Calculated properties

According to optB88-vdW//r2SCAN+rVV10, the reaction Mo(NtBu)2(NMe2)2 → Mo(NtBu)(NMe2)2* + NtBu* (Mo(NtBu)2(NMe2)2 = bis(tert-butylimido)bis(dimethylamido)molybdenum) at a full inhibitor layer of aniline (bound by aniline → C6H6N* + ½ H2; 2.7 per nm²), less one molecule per cell, on clean tungsten (110) surface (slab cell with a surface area of 1.48 nm²) (remark: not checked against measurements; from a constrained structure, not a true saddle) has an apparent barrier (transition state vs. separated reactants) of 1.14 eV, a reaction barrier from the adsorbed state of 2.50 eV and a ΔE$_{TS}$, inhibited minus uninhibited surface, each at its best site of 5.64 eV.
According to rev-vdW-DF2//r2SCAN+rVV10, the reaction Ru(tmm)(CO)3 → Ru(tmm)(CO)2* + CO (Ru(tmm)(CO)3 = tricarbonyl(trimethylenemethane)ruthenium) at a full inhibitor layer of (dimethylamino)trimethylsilane (bound by SiMe3(NMe2) → SiC3H9* + C2H6N*; 0.8 per nm²) on bare amorphous HfO$_{2}$ surface (slab cell with a surface area of 1.19 nm²) (remark: not checked against measurements; one patch of a glass that a learned potential made) has an apparent barrier (transition state vs. separated reactants) of 0.87 eV, a reaction barrier from the adsorbed state of 1.72 eV, a ΔE$_{TS}$, inhibited minus uninhibited surface, each at its best site of 0.43 eV, an energy of the adsorbed products relative to the separated reactants of 0.46 eV and a ΔE$_{rxn}$ (separated reactants → separated products) of 0.70 eV.